gaseous Ti(CF3)4, name: tetrakis(trifluoromethyl)titanium; ωB97X-D3(BJ); Ti Hirshfeld charge 0.48 e; Hirshfeld charge on each trifluoromethyl ligand -0.12 e